[BEEF-vdW on rescaled rev-vdW-DF2 geometries] Pd(111) with one Pd atom 4.5 Å below the surface replaced by W (remark: the same calculation in rev-vdW-DF2 missed its lab check on pure metals): substitution energy E_sub (W on the Pd site, elemental solid reference states) = -1.15 eV
[rev-vdW-DF2] Ge in place of one Si atom in the top plane of the Si/Ti-terminated C54-TiSi2(131) surface, axes a < b < c (remark: this method missed its lab check on pure metals): substitution energy E_sub (Ge on the Si site, elemental solid reference states) = -0.18 eV, segregation energy relative to the equivalent site 4.6 Å below the surface (negative if this site is favored) = -0.45 eV
[r2SCAN+rVV10 on rescaled rev-vdW-DF2 geometries] single substitutional Ta impurity in the surface plane of Ru(10-10) (remark: the same calculation in rev-vdW-DF2 missed its lab check on pure metals): substitution energy E_sub (Ta on the Ru site, elemental solid reference states) = -1.15 eV, segregation energy relative to the equivalent site 4.6 Å below the surface (negative if this site is favored) = -0.36 eV
[r2SCAN+rVV10 on rescaled rev-vdW-DF2 geometries] W in place of one Mo atom 4.4 Å below the Mo(110) surface (remark: the same calculation in rev-vdW-DF2 missed its lab check on pure metals): substitution energy E_sub (W on the Mo site, elemental solid reference states) = 0.01 eV
[r2SCAN+rVV10 on rescaled rev-vdW-DF2 geometries] P_Si defect in the topmost plane of the Si-terminated (011) surface of IrSi, axes b < a < c (remark: the same calculation in rev-vdW-DF2 missed its lab check on pure metals): P-on-Si defect formation energy E_f (chemical potentials: gas-phase PH3 − 3/2 H2 for P, elemental solid for Si) = -0.24 eV, segregation energy relative to the equivalent site 4.5 Å below the surface (negative if this site is favored) = -0.41 eV
[r2SCAN+rVV10 on rescaled rev-vdW-DF2 geometries] Al in place of one Sc atom 2.6 Å below the Al/Sc-terminated Al3Sc(111) surface (remark: the same calculation in rev-vdW-DF2 missed its lab check on pure metals): substitution energy E_sub (Al on the Sc site, elemental solid reference states) = 2.35 eV, segregation energy relative to the equivalent site 4.9 Å below the surface (negative if this site is favored) = -0.45 eV
[rev-vdW-DF2] substitutional Br at the Co site 3.8 Å below the Co/Si-terminated CoSi2(110) surface (remark: this method missed its lab check on pure metals): ΔE_sub for μ(Br) = E(HBr gas) − ½ E(H2 gas) and μ(Co) = E(FM solid Co) = 4.04 eV
[BEEF-vdW on rescaled rev-vdW-DF2 geometries] Ge in place of one Ta atom 1.3 Å below the Al-terminated Al3Ta(110) surface, Ge relaxes off the site (remark: the same calculation in rev-vdW-DF2 missed its lab check on pure metals): substitution energy E_sub (Ge on the Ta site, elemental solid reference states) = 1.95 eV, segregation energy relative to the equivalent site 4.0 Å below the surface (negative if this site is favored) = -0.46 eV